crystal & space group & system & method & remark & result \\
\hline
monoclinic zirconium oxide & P2₁/c & Ga–Ga complex (Ga_Zr–Ga_Zr), -1 charge state, S = 1/2, symmetry close to C1 & PBEsol on HSE06 geometries & this charge is never the stable one & total spin population on the Ga atoms -0.01 electrons; total spin population on the O atoms 1.02 electrons; total spin population on the Zr atoms -0.01 electrons \\
zinc-blende gallium monophosphide & F4̄3m & Hg dopant on a Ga site, spin-1/2 center with charge 0, near-Cs symmetry & HSE & probably depends on the cell's size; sensitive to the k-mesh & total spin population on the Ga atoms 0.07 electrons; total spin population on the Hg atoms 0.05 electrons; total spin population on the P atoms 0.88 electrons \\